Calculated properties

Formula, Symmetry, System, Functional, Remark, Result
VCrNi8, P4/m, -, PBEsol, -, DOS within ~0.2 eV of EF 1.307 states/eV per atom
ordered PbSi0.5Ge2.5, Cm, -, r2SCAN, -, DOS within ~0.4 eV of EF 0.124 states/eV per atom; highest Γ-point phonon frequency of the simulation cell 357.5 cm-1; ΔE_mix vs. C2/m PbSi3 and C2/m PbGe3 5.656 meV atom⁻¹
CsC2O2, C2/m, "+2.4% uniaxial strain along [010], other dimensions held", r2SCAN, -, theoretical minimum vertical band gap 3.188 eV
MgB2F8, C2/m, -, rVV10, -, "cell parameter a 8.847 angstrom; length of lattice vector b 5.150 angstrom; cell parameter along the c axis 5.596 angstrom; crystallographic density Dx 2.578 g/cc; ⟨dNN⟩ 1.460 angstrom; ∠(a, c) of the conventional cell 90.11 °"
MgCN2, R-3m, -, r2SCAN, -, incompressibility 108 GPa
Sr3CaZn2N3Cl3, Cm, -, HISS, doubtful: it includes the strain energy of another functional's geometry, ΔE_mix vs. R3m SrCaNCl and R3m SrZnNCl -57.54 meV atom⁻¹
RuPtNi2Ge2, P4mm, -, PBEsol, -, lowest Γ-point phonon frequency excluding acoustic modes (imaginary reported as negative) 86.35 cm-1
V2Ru3Ir3, P-6m2, -, r²SCAN+SOC, -, ΔHf -0.4 eV/atom
FrBe2BO3F2, R32, +1% biaxial strain in the (0001) plane, HSE06, -, theoretical minimum vertical band gap 7.385 eV
BaSrPdZn, R3m, on the lattice of BaSrPdAl, PBEsol, -, ρλ along the c-axis 33.15 10⁻¹⁶ Ω m²
RuPt3, Cmmm, -, HSE06, -, theoretical bandgap 0.0 eV
Mg2Pd, I4/mmm, on the lattice of Ti2Pd, PBEsol, -, ρλ figure of merit for basal-plane transport 8.592 10⁻¹⁶ Ω m²; ρλ along the c-axis 12.18 10⁻¹⁶ Ω m²
Au2Al, P21/m, -, PBEsol, without LO-TO splitting, maximum zone-center phonon frequency (no LO-TO splitting) 294 cm-1
CdGeSe2, P4/mmm, -, SevenNet-0 (machine-learned potential), without LO-TO splitting, maximum zone-center phonon frequency (no LO-TO splitting) 133 cm-1
SrAgSi3, I4mm, -, HSE06, -, lowest Γ-point phonon frequency excluding acoustic modes (imaginary reported as negative) 104.0 cm-1
GaSbSeTe2, C2/m, -, r²SCAN+D3(BJ), -, lowest Γ-point phonon frequency excluding acoustic modes (imaginary reported as negative) 20.33 cm-1
Rb2CaCl2I2, I4/mmm, at 4.5 GPa, r2SCAN, -, ε(0) 6
PtCuSbS2, Cmc21, -, PET-OMat-S (machine-learned potential), -, polycrystalline shear modulus in the Voigt-Reuss-Hill approximation 38.40 GPa; polycrystalline Young's modulus (Hill) 101.3 GPa; Poisson's ratio νH in the Hill approximation 0.318; longitudinal acoustic velocity (polycrystalline average) 4.361 km/s; transverse sound velocity vt of the polycrystalline aggregate 2.251 km/s; θD from the mean sound velocity 278.9 K
V2IrCu, P4/mmm, -, LDA, -, DOS within ~0.2 eV of EF 1.238 states/eV per atom; ⟨vF⟩ 3.286 10⁵ m/s
W3Se2Te4, P-6m2, -, rVV10, -, average volume per atom 25 A^3/atom
MnFe2Co3, P4/mmm, +2.4% biaxial strain in the (110) plane, LDA, -, net spin moment 2.3 μ_B/atom
Li2SiSSe2, Cmc21, on the lattice of Li2GeSSe2, r2SCAN, -, theoretical bandgap 2.8 eV
MgCdPbZnSe4, I-4, -, r2SCAN, -, CBM effective mass 0.45 m0
Ti4MoAl, P4/mmm, -, r2SCAN, -, theoretical bandgap 0.0 eV